Computed values

With PBEsol, we obtain for GaAl2Cu2NiZrSc2 (Amm2, no. 38) (remark: doubtful) a G_Hill of 57.36 GPa, a VRH-averaged elastic modulus E of 148.5 GPa, a Poisson's ratio from the Hill-averaged bulk and shear moduli of 0.294, an aggregate compressional wave velocity V_P of 5.867 km s⁻¹, an aggregate shear-wave velocity V_S of 3.167 km s⁻¹ and an elastic-constant Debye temperature T_D of 419.2 K.
Calculations on a (110) slab of Ti-Ta-Co compound TiTaCo2 (P4/mmm, no. 123) (6.0 Å slab) with r2SCAN yield a WF of 4.35 eV.